Computed values

crystal  space group  system  method  remark  net magnetic moment μ [μ_B/atom]  experiment
Fe2PtPd  P4/mmm, tetragonal  +1.6% isotropic strain within the (001) plane  LDA  -  1.6  -
TiAu3  Pm-3m, cubic  -  LDA  -  0.4  -
AgMnO2  C2/m  +2% biaxial strain in the (100) plane  LDA  not the ground state  1.0  -
Ba2Mn4PbGe3  Amm2, orthorhombic  -  GGA-PBEsol  -  0.8  -
GdAuF6  R-3, rhombohedral  -  GGA-PBEsol  doubtful  0.6  -
Cs2KMoF6  Fm-3m  -  BEEF-vdW  -  0.3  -
Heusler MnCo2Ge  -  uniaxially strained by +0.8% along [111]  OFR2  -  1.3  unstrained MnCo2Ge (Heusler, Fm-3m): saturation moment per atom = 1.23 μB
BaLaV2O5  P4/mmm, tetragonal  -  r²SCAN  -  0.5  -
CdI2-type vanadium(II) iodide  -  -  HSE06+D3(BJ)  -  1.0  -
LaEu3Fe4C4  I4mm, tetragonal  -  HSE  doubtful: the cell isn't fully relaxed  2.1  -
titanium monoaluminide  Fd-3m, cubic  -  r²SCAN  -  0.7  -
MnPt2Ni9  P-3m1, trigonal  -  GGA-PBEsol  -  0.8  -
Cu3Au-type CrPt3  -  -0.75% isotropic strain within the (001) plane  r2SCAN+SOC  -  0.7  unstrained CrPt3 (Cu3Au type, Pm-3m): saturation moment per atom = 0.545 μB (0 K, ordered state)
LaCoAs  I41md, tetragonal  -  r²SCAN  -  0.3  -
monoclinic nickel tungsten oxide  -  +1.5% isotropic strain within the (010) plane  optB88-vdW  not the ground state  0.3  -
SrRuO3  I4/mcm  +1% biaxial strain in the (110) plane  r²SCAN  -  0.4  unstrained SrRuO3 (orthorhombic perovskite, Pnma): saturation moment per atom = 0.28 μB
Mn3Co5RuBi3  Imm2, orthorhombic  -  HSE  -  1.7  -
VSeBr  P21/m, monoclinic  pressurized to 6 GPa  r2SCAN+D3(BJ)+SOC  -  0.7  -
Ti2FeIr2PdAl2  P-4m2, tetragonal  +2% isotropic strain within the (001) plane  AM05  -  0.1  -
MnCo2AuN  P4/mmm  on the lattice of MnCo2CuN  PBEsol+SOC  -  1.1  -
TiV2SnS8  P2/m  -  LDA  -  0.1  -
L10 IrMn  P4/mmm  +3.6% shear strain between [110] and [001]  mBEEF  -  0.0  -
Ta2AlCo5  C222, orthorhombic  -  OFR2  -  0.3  -
Mn2CoZn  P4mm, tetragonal  pressurized to 2.5 GPa  HSE  -  2.5  -